Simulation summary

Compound, Functional, Surface-to-bulk band gap ratio (semilocal DFT) [%]
monoclinic HfO2, derived from a search for surface states (r²SCAN), 91